Compound, Symmetry, System, Functional, Remark, Result
H adatom on Ru(10-15) precovered with 7.4 CH3 per nm², -, surface cell area 1.35 nm², rev-vdW-DF2, -, net adsorbate charge (Bader partitioning of the electron density) -0.23 e; change in surface work function after adsorption 0.00 eV; largest harmonic frequency of the adsorbed species 1153 cm-1
clean InAs(001)-β2(2×4), -, "reaction HCl(g) → Cl* + H* (dissociative adsorption) at the two atoms of one dimer (bare As and bare As), top dimer, 2.96 nm² surface cell", r2SCAN+rVV10, this method missed its lab check on barriers, activation energy with respect to the adsorbed reactant 1.05 eV; ETS − E(separated reactants) 0.69 eV; reverse activation energy 0.20 eV
gaseous V(NHMe)4⁺, -, "singlet, cation of: tetrakis(methylamido)vanadium", ωB97X-D3(BJ), -, zero-point vibrational energy 5.957 eV
"the aqueous oxidation of the Si-Si bond of Si(OH)2-Si on an edge of a ten-atom cage cut from silicon and capped with H, as on a (100) face (a cluster model of silicon) by H2O2 with HCl", -, "3 further explicit waters, etchant at 1 mol/L, its parts already together, multistep oxidation", r2SCAN-D4/SMD//B3LYP-D4, this method missed its lab check, "ΔG(separated reactants → reactant complex) at 25 °C 4.7 kJ mol⁻¹; relative Gibbs energy of TS1 (Si-O bond forming and H transfer, 25 °C, separated reactants taken as zero) 57.0 kJ mol⁻¹; Gibbs free energy of the first intermediate (adduct) relative to the separated reactants at 25 °C 47.4 kJ mol⁻¹; Gibbs free energy change from the separated reactants to the second intermediate, an adduct, at 25 °C 57.7 kJ mol⁻¹; Gibbs energy of the third transition state relative to the separated reactants (Si-O forming, Si-Si breaking, O-O breaking and H transfer, 25 °C) 49.6 kJ mol⁻¹; Gibbs energy ΔG of the post-reactive complex relative to the reactants at infinite separation (25 °C) -507.9 kJ mol⁻¹"
amorphous phase of In-Ga-Zn-O with 3:1:1 cation stoichiometry, -, "In atom (with a share of the trapped electrons; neighbours O at 2.17, 2.28, 2.36, 2.36 and 2.37 Å; nearest metal In at 2.85 Å; 2.47 Å from the defect) at interstitial H (charge -1; as a hydroxyl; nearest metals Zn at 2.3 Å, In at 2.5 Å, Zn at 2.5 Å, In at 2.7 Å and In at 3.0 Å)", LAK ΔSCF on r2SCAN geometries, "not checked against measurements; a learned potential made the glass; metals trap two of the electrons, and in HSE06 such forms are almost never as stable as charge +1; without the cell's charged background, about 0.2 eV higher per unit of positive charge", indium 3d core-level binding energy minus its mean value in the film without defects 0.06 eV
"initially bare 4H-SiC(11-20), after adsorbing 14.9 O per nm²", -, "removal of one surface atom as CO2(g), 1.07 nm² cell", HSE06//r2SCAN+rVV10, "not checked against measurements; a lower structure may exist; a rebuilt layer, which a real surface needn't reach; an upper bound", "E_rem, lowest value among the sites found, any ligands sourced from the surface 3.75 eV"
C/1T-PtSe2 monolayer (single adatom), -, -, r2SCAN+rVV10, "this method missed its lab check on barriers; the adatom is metastable, as it's lower once it enters or rearranges the surface; it may sink or react before it hops; assumes that the spin changes freely along the path", "Ed (hopping, easiest direction) 1.678 eV"
amorphous phase of In-Ga-Zn-O with 2:1:1 cation stoichiometry, -, "O atom (bonded to 2 In, 1 Ga and 1 Zn; 2.78 Å from the defect) at an O vacancy with one H 2.3 Å away (charge -1; as H on metal; the missing O was bonded to 1 In and 2 Ga; the metals nearest to the vacant site are Ga at 1.7 Å, In at 1.7 Å, Ga at 2.2 Å, Zn at 3.2 Å and In at 3.2 Å)", LAK on r2SCAN geometries, "such values missed their lab check; a learned potential made the glass; it may ionize in a larger cell; metals trap two of the electrons, and in HSE06 such forms are almost never as stable as charge +1", nuclear quadrupole coupling constant C_Q of ¹⁷O -2.28 MHz
H_Si defect 3.4 Å beneath the Si/Ti-terminated (210) surface of TiSi, -, "axes b < c < a, H sits at the side of the vacancy, whose formation is included", RPBE on rescaled rev-vdW-DF2 geometries, the same calculation in rev-vdW-DF2 missed its lab check on pure metals, substitutional formation energy of H on the Si site relative to ½ H2(g) and bulk Si 1.84 eV; energy of the impurity at this site relative to the same kind of site 5.0 Å deep (negative means more stable here) -0.03 eV
tetragonal rutile SnO2, -, "In–N complex (In_Sn–N_O), charge +3, spin 1/2, about C1 symmetry, nucleus: In with 4 O at 1.97 to 2.23 Å and 1 N at 2.29 Å, part of the defect, 2.29 Å from the atom with the most spin", r2SCAN on HSE06 geometries, -, e²Qq/h of ¹¹⁵In 305 MHz; local spin population from Voronoi analysis 0.019 electrons
Al7BN8, Cm, "Pd at the B position (Pd_B), alloy with an ordered atomic arrangement", HSE06, -, "zero-phonon energy for hole capture at a centre of charge -2 2.76 eV; E_rel (h⁺ capture at q = -2) 0.66 eV; average phonon energy ⟨ħω⟩ for hole trapping at a defect of charge -2 71 meV; lower-bound Huang-Rhys factor for capture of a hole by the defect with charge -2 9.3; classical hole capture barrier (q = -2) 1.67 eV; Eem (radiative h⁺ capture, initial charge -2) 2.10 eV"
F-terminated α-Al2O3(0001) (10.2 F/nm²), -, "reaction Al* + 3 F* + 3 Hacnac(g) → Al vacancy + Al(acnac)3(g) + 3 HF(g) (acnac = 4-iminopent-2-en-2-olate) at a top Al atom (originally bonded to 3 F and 3 O), restructured surface, 1.37 nm² supercell", RPBE//r2SCAN+rVV10, "r2SCAN+rVV10 missed its lab check on which materials etch; the surface has many rebuilt forms, and lower ones may exist", net reaction energy per atom removed 3.34 eV
zinc-blende GaAs, F-43m, "Cu on Ga's site next to O on As's site, charge -1, atom: O with 3 Ga at 2.01 Å, part of the defect", HSE06 ΔSCF on r2SCAN geometries, such values missed their lab check; one k-point can split like atoms by about 0.3 eV, O 1s XPS chemical shift vs. O on the As site (q = +1) -0.42 eV
otherwise passivated Si(110):H surface, -, "reaction BH2* + H* → BH* + H2(g) (elimination from an adsorbed fragment; the group's H leaves with the other site's H) at two bonded surface atoms (Ge-BH2 and Ge-H), 1.25 nm² supercell", r2SCAN+rVV10, not checked against measurements, reaction energy ΔE with the products at infinite separation 1.57 eV
a single Fe adatom on Rh(110), -, -, r2SCAN+rVV10, this method missed its lab check on barriers; the slab's magnetism may be an artefact, "Ed (hopping, easiest direction) 0.450 eV; surface migration energy by the hopping mechanism, second easiest direction 1.556 eV; Ea for exchange with a surface atom 0.663 eV"
NbC, Fm-3m, "F_i diffusion, at the highest saddle point of the 3D migration path, F with 1 C and 3 Nb neighbors and host C off-site, while at the energy minimum F displaces one C and sits on its site", r²SCAN, "rough, from a coarse k-mesh", defect relaxation volume 13.6 Å³
"a Si dangling bond (backed by one Ge, one O and one Si) near the interface of HfO2/SiO2 on Si0.75Ge0.25(001) strained to Si", -, "0.6 Å into the Si0.75Ge0.25 from interface 1, the upper (001) face of Si0.75Ge0.25 against SiO2, total charge +1, reaction: Si-H → H in one of that atom's back bonds", r²SCAN, "one path at one site in one model; the end is hardly a minimum; only H's modes are counted, with one too many at the saddle; the same calculation in HSE06 missed its lab check", "ZPE correction to Ea,fwd with ordinary hydrogen (protium) -0.059 eV; zero-point vibrational energy (ZPVE) correction to the forward barrier height, deuterium case -0.042 eV; zero-point vibrational energy correction to the reverse activation barrier, ordinary hydrogen (¹H) -0.023 eV; zero-point energy correction to the reverse barrier for deuterium -0.016 eV; ZPE correction to ΔE_rxn with ordinary hydrogen (protium) -0.036 eV; ZPE correction to ΔE_rxn with D in place of H -0.026 eV"
intermediate of the gas-phase ligand exchange Ni(acac)2 + SiH3N(CH3)2 → Ni(N(CH3)2)(acac) + SiH3OC(CH3)(CHC(CH3)(O)), -, "triplet, with both the old and the new bonds; acac: acetylacetonate", PW6B95-D3(BJ)//ωB97X-D3(BJ), not checked against measurements; a ground state's spin is unsure, relative enthalpy at 298 K (vs. separated reactants) -20.2 kJ mol⁻¹
Ir(111)/Pca2_1-Hf0.5Zr0.5O2(111)/Ir(111) junction in short circuit, -, "ferroelectric: ordered alloy, 10 cation layers, single domain, electrodes: FCC Ir strained to the ferroelectric, interfaces: abrupt, polarization reference: cubic fluorite", PBEsol on r2SCAN+rVV10 geometries, the same calculation in HSE06 missed its lab check, n-type SBH (polarization away from the interface) 1.86 eV; φBn at the interface where P points from the film into the electrode 1.99 eV; p-type SBH (polarization away from the interface) 2.15 eV; EF − EV at the interface that the polarisation points towards 2.02 eV
held-flat layered hexagonal Al0.75Sc0.25N with 6.25% O substituting on the anion sublattice and 2.08% charge-compensating vacancies on the cation sublattice, -, "epitaxially strained to the (0001) plane of the wurtzite phase at 0% biaxial strain, single Al35Sc12N45O3 SQS", PBEsol, not checked against measurements, lattice constant a 3.228 Å; cell length c 4.447 Å
Ga substituting for As near the pseudomorphic Al0.25Ga0.75As/GaAs(001) interface, -, "0.9 Å into the GaAs from interface 1, site bonded to 4 Ga", TASK, one site in one model; shallow levels aren't counted, equilibrium charge state with EF = E_VBM of GaAs 0.00 e; stable defect charge state at EF = EC of GaAs -2 e
monoclinic HfO2, -, "Li at the Hf position (Li_Hf), charge -3, C1 symmetry, atom: the defect's Li, with 4 O as neighbours", RPBE at r2SCAN's lattice, -, highest single-atom vibrational wavenumber with all other atoms frozen 385 cm-1
Al2Pt, Fm-3m, "interstitial P atom (P_i), P_Pt plus the kicked-out Pt atom, p_PH3 = p_H2 = 1 bar, competing compounds not considered", r2SCAN+rVV10 on rescaled r2SCAN geometries, "not checked against measurements; the lowest interstitial has a host atom off its site, which may take a high barrier to reach; in the undisturbed crystal it would dissolve less, bind to vacancies much more strongly and perhaps move faster; beyond the dilute limit, so only a formal value", log10 of the phosphorus solubility (atoms per host atom) at 100 °C 5.0; log10 of the phosphorus solubility (atoms per host atom) at 400 °C 3.4; log10 of the phosphorus solubility (atoms per host atom) at 800 °C 2.9
Cu, Fm-3m, "Zr_Cu–Cl_Cu defect pair, 108-site cell, d_pair = 2.56 Å, site-to-site distance 2.53 Å, 2 host neighbors in common", PBEsol on rescaled r2SCAN geometries, the same calculation in r2SCAN missed its lab check on indium's pairs in Cu and Ag, "E_bind (> 0 attractive, < 0 repulsive) 0.336 eV"
"SiHCl3(ads) → SiHCl2(ads) + Cl(ads) on C54 TiSi2(111) (Si termination, C6H6 precoverage 1.7 nm⁻²)", -, surface cell area 1.82 nm², r2SCAN+rVV10//rev-vdW-DF2, not checked against measurements; an adsorbed state may be short-lived, ΔE_rxn (species adsorbed separately) -0.61 eV
"gallium zinc oxide (amorphous, 1 Ga per 5 Zn)", -, "Zn atom (bonded to 4 O at 1.93 to 2.26 Å), no defects, quench #7", HSE06 on r2SCAN geometries, such values missed their lab check; a learned potential made the glass, C_Q(⁶⁷Zn) 34.4 MHz
"indium gallium oxide (amorphous, 1 In per 5 Ga)", -, "O atom (bonded to 1 In and 2 Ga; 2.59 Å from the defect) at an O vacancy holding two H (charge 0; as two H on metals; the missing O was bonded to 1 In and 2 Ga; nearest metals Ga at 1.6 Å, Ga at 2.1 Å, In at 2.4 Å, Ga at 3.2 Å and Ga at 3.6 Å)", LAK on r2SCAN geometries, such values missed their lab check; a learned potential made the glass, nuclear quadrupole coupling constant C_Q of ¹⁷O 4.10 MHz
the reaction C6H6* → cyclo[CCHCHCHCHCH]* + H* on Ru/Si-terminated CsCl-type RuSi(110) precovered with 14.4 Si per nm², -, 0.97 nm² cell, RPBE//rev-vdW-DF2, -, TS energy vs. gas-phase reactant 1.58 eV
amorphous phase of In-Ga-Zn-O with 4:2:3 cation stoichiometry, -, "H atom (neighbours Zn at 1.64 Å (which has 3 O), In at 2.03 Å (4 O); nearest O at 2.68 and 2.77 Å) at an O vacancy holding one H (charge -1; as H on metal; the missing O was bonded to 2 In and 2 Zn; nearest metals In at 1.7 Å, In at 2.1 Å, Zn at 2.3 Å, Zn at 2.3 Å and In at 3.2 Å)", HSE06 on r2SCAN geometries, "such values missed their lab check, which had only other elements; a learned potential made the glass; metals trap two of the electrons, and in HSE06 such forms are almost never as stable as charge +1", C_Q (e²qQ/h) of ²H 0.066 MHz; asymmetry parameter η of the electric field gradient tensor 0.15
an O vacancy near the interface of SiO2 on relaxed Si0.5Ge0.5(001), -, "0.0 Å into the amorphous SiO2 from interface 1, at a site bonded to 2 Si", HSE06, one site in one model, net spin magnetic moment in charge state 0 0.00 μ_B; R_min(Si-Si) across the vacancy (charge 0) 2.43 Å
C on O's site with added F near the interface of amorphous SiO2 on amorphous InGaZnO4 (model 2), -, 1.9 Å into the amorphous InGaZnO4 from interface 1, HSE06, one site in one model; includes a wider rearrangement of the stack; an unsure charge correction; its depth differs with its charge; not checked against measurements, "Eb(F) at EF = EV of a-InGaZnO4 (vs. free F atom, Eb > 0 means bound) 1.86 eV; binding energy Eb referenced to an isolated F atom, positive for a bound state, for the Fermi level at the middle of the amorphous InGaZnO4 band gap 3.17 eV; binding energy of F relative to a free F atom (positive if bound), Fermi level at the CBM of amorphous InGaZnO4 4.48 eV"
β-Ga2O3, C2/m, "Mo at the Ga position (Mo_Ga), charge +2, spin 1/2, on the Ga site with 6 O at a mean 2.00 Å, about Cs symmetry, nucleus: O with 1 Mo at 1.91 Å and 2 Ga at 1.93 Å, 1.91 Å from the atom with the most spin", r2SCAN on HSE06 geometries, -, e²qQ/h for ¹⁷O 3.63 MHz; local spin population from Voronoi analysis -0.014 electrons